According to GGA-PBEsol, a cluster of 2 Pt atoms on a 1L h-BN sheet (unreacted with the surface) (remark: the same calculation in r2SCAN+rVV10 missed its lab check) has an energy of the heaped or upright form less the flat-lying form of -0.33 eV.

According to rev-vdW-DF2, a 5-atom Al cluster on bare InP(110) (unreacted with the surface) (remark: the same calculation in r2SCAN+rVV10 missed its lab check; may include a change of the surface itself; rests on an intact structure that is metastable against reacting with the surface; the flat form isn't level) has an energy of the heaped or upright form less the flat-lying form of 0.20 eV.

According to GGA-PBEsol, a 4-atom Ni cluster on monolayer WS2 (unreacted with the surface) (remark: the same calculation in r2SCAN+rVV10 missed its lab check) has an energy of the heaped or upright form less the flat-lying form of 0.52 eV.

According to GGA-PBEsol, a 4-atom Al cluster on bare GaAs(110) (unreacted with the surface) (remark: the same calculation in r2SCAN+rVV10 missed its lab check; may include a change of the surface itself; the flat form isn't level) has an energy of the heaped or upright form less the flat-lying form of 0.01 eV.

According to r²SCAN+rVV10, a 3-atom Ta cluster on α-cristobalite SiO2(101) with 4.9 F per nm² (unreacted with the surface) (remark: this method missed its lab check; rests on an intact structure that is metastable against reacting with the surface; the flat form isn't level) has an energy of the heaped or upright form less the flat-lying form of 0.41 eV.

At the r²SCAN+rVV10 level, copper cluster containing 6 atoms, supported on platinum(111) (unreacted with the surface) (remark: this method missed its lab check; the program warned about an electronic state) shows an energy of the heaped or upright form less the flat-lying form of 0.88 eV.

At the r²SCAN+rVV10 level, a 5-atom In cluster on Si(111), with one H on each top Si atom (unreacted with the surface) (remark: this method missed its lab check; a larger cell may hold a lower, longer shape; rests on an intact structure that is metastable against reacting with the surface; the flat form may be barely stable, or a saddle) shows an energy of the heaped or upright form less the flat-lying form of -0.22 eV.

At the RPBE level, gold cluster containing 3 atoms, supported on copper(100) (unreacted with the surface) (remark: the same calculation in r2SCAN+rVV10 missed its lab check) shows an energy of the heaped or upright form less the flat-lying form of 0.82 eV.

At the RPBE level, the clean TiN(100) surface with an adsorbed Fe_4 cluster (unreacted with the surface) (remark: the same calculation in r2SCAN+rVV10 missed its lab check; the heaped form may be barely stable, or a saddle; its magnetic state differs between methods) shows an energy of the heaped or upright form less the flat-lying form of 0.53 eV.

According to rev-vdW-DF2, the clean GaN(101̄0) surface with an adsorbed Ru_4 cluster (unreacted with the surface) (remark: the same calculation in r2SCAN+rVV10 missed its lab check; a larger cell may hold a lower, longer shape) has an energy of the heaped or upright form less the flat-lying form of 1.10 eV.

At the r²SCAN+rVV10 level, a 4-atom Mo cluster on bare CoSi2(111), ending in a Si-Co-Si trilayer (unreacted with the surface) (remark: this method missed its lab check; the flat form isn't level) shows an energy of the heaped or upright form less the flat-lying form of 0.61 eV.

At the RPBE level, a 3-atom Au cluster on bare β-Mo2N(001) (unreacted with the surface) (remark: the same calculation in r2SCAN+rVV10 missed its lab check; the program warned about an electronic state; the flat form isn't level) shows an energy of the heaped or upright form less the flat-lying form of 1.95 eV.

At the RPBE level, the clean TiC(100) surface with an adsorbed Co_4 cluster (unreacted with the surface) (remark: the same calculation in r2SCAN+rVV10 missed its lab check; rests on an intact structure that is metastable against reacting with the surface) shows an energy of the heaped or upright form less the flat-lying form of 0.90 eV.

According to RPBE, the clean TaC(100) surface with an adsorbed Ir_2 cluster (unreacted with the surface) (remark: the same calculation in r2SCAN+rVV10 missed its lab check) has an energy of the heaped or upright form less the flat-lying form of 2.18 eV.

At the GGA-PBEsol level, a 5-atom Ir cluster on Ir(111) (unreacted with the surface) (remark: the same calculation in r2SCAN+rVV10 missed its lab check) shows an energy of the heaped or upright form less the flat-lying form of 0.70 eV.

According to HSE06+D3(BJ)//r²SCAN+rVV10, a 4-atom rhodium cluster supported on β-Si₃N₄(101̄0) bearing 4.5 NH₂ and 4.5 NH per square nanometre (unreacted with the surface) (remark: the same calculation in r2SCAN+rVV10 missed its lab check; may include a change of the surface itself; an atom lies within the surface; a lower flat form between the capping groups may have been missed; the flat form isn't level) has an energy of the heaped or upright form less the flat-lying form of -0.73 eV.